Bi4TeSO12 [C222] was studied in PBEsol+D3 (remark: doubtful: it includes the strain energy of another functional's geometry), where its energy of mixing ΔE_mix (reference states: Bi2TeO6 and Bi2SO6, both in space group Ccce) equals 28.21 meV/atom.
Within PBEsol, CaLi2Na2P2 [R-3m] (-0.8% uniaxial strain along [1-100]) is found to have an E(ε) − E(0) of 0.312 meV/atom and a uniaxial stress (tension positive) of -0.658 GPa.
Within PET-MAD-S 1.6 (machine-learned potential), RuTa3N4 [P-3m1] is found to have a ΔH_f of -0.84 eV atom⁻¹.
Within PET-OMat-S (machine-learned potential), V3CrRu4 [Im-3m] is found to have a shear modulus (VRH average) of 77.44 GPa, an E_VRH of 206.9 GPa, a maximum zone-centre phonon frequency ω_max of the modelled cell of 254.5 1/cm, a ν (Hill average) of 0.336, a v_L (polycrystal) of 5.790 km/s and a v_t (polycrystal) of 2.880 km/s.
Within HSE06, LiAs3O8 [C2/m] is found to have a theoretical VBM–CBM gap of 3.46 eV.
Within HISS, SnGaAlMgAs4 [I-4] is found to have a lowest Γ-point phonon frequency excluding acoustic modes (imaginary reported as negative) of 82.99 1/cm.
Within HSE06, α-cristobalite silica [P4_12_12] (+2% biaxial strain in the (110) plane) is found to have an a-axis lattice constant of 5.123 Å, a cell length c of 7.225 Å, a crystallographic density D_x of 2.105 g/cm^3, a nearest-neighbor distance averaged over all atoms of 1.608 Å, a shortest Si–X distance (X in the first shell) of 1.608 Å and a longest Si bond length in the first coordination shell of 1.609 Å. Experimentally, unstrained SiO2 (cristobalite, P41212) has a density of 2.26 g/cm³ (X-ray density, phase in fly ash sintered at 1200 C, X-ray diffraction). Experimentally, unstrained SiO2 (low-cristobalite, P41212) has a = 4.97, c = 6.94 Å.
ScInSeTe2 [R-3m] was studied in r2SCAN+rVV10+SOC, where its theoretical E_g (direct) equals 1.027 eV.